Calculated properties

Compound & Space group & Functional & Remark & Energy of formation [eV per atom] \\
\hline
In₄Ti₂Dy & I4/mmm & PET-OMat-S (machine-learned potential) & - & -0.27 \\
ScSb3Se4Te2 & Pm & LDA & doubtful: it includes the strain energy of another functional's geometry & -0.55 \\
PdAu12In6 & R-3 & HSE06 & doubtful: it includes the strain energy of another functional's geometry & -0.17 \\
Ti3Co2IrRh3Al3 & Imm2 & HSE06 & - & -0.95 \\